DFT results

MgCdSi2P4 (I-4) | r²SCANh | electronic permittivity 8.19 | lowest optical vibration at Γ 94 cm⁻¹ | highest vibration at Γ, with the longitudinal shift 521 cm⁻¹
Ca(N3)2 (Fddd) | r²SCANh | electronic permittivity 2.93 | lowest optical vibration at Γ 64 cm⁻¹ | highest vibration at Γ, with the longitudinal shift 2292 cm⁻¹
Zr3SnO8 (P1) | r²SCAN | electronic permittivity 4.70 | lowest optical vibration at Γ 107 cm⁻¹ | highest vibration at Γ, with the longitudinal shift 778 cm⁻¹ | mean frequency of the polar vibrations 244 cm⁻¹
Sr3Nb2O8 (R-3m) | r²SCANh | electronic permittivity 3.33 | lowest optical vibration at Γ -102 cm⁻¹ | highest vibration at Γ, with the longitudinal shift 924 cm⁻¹
Gd2ZrO5 (P2_1/c) | HSE06, on the structure from r²SCAN+U | electronic permittivity 4.10
Ca2Hf3O8 (C2/m) | r²SCAN | electronic permittivity 3.60 | lowest optical vibration at Γ 88 cm⁻¹ | highest vibration at Γ, with the longitudinal shift 674 cm⁻¹
DyBi2O4Cl (P4/mmm) | r²SCANh | electronic permittivity 4.86 | lowest optical vibration at Γ 59 cm⁻¹ | highest vibration at Γ, with the longitudinal shift 564 cm⁻¹
Mg2SeS (P-4m2) | r²SCAN | electronic permittivity 4.01